First-principles data

Si: silicon with 2 O and 2 P added, and 2 Si removed, in charge state +1, structure 7f4775 by DFT-r2SCAN => energy change from the start -2.66 eV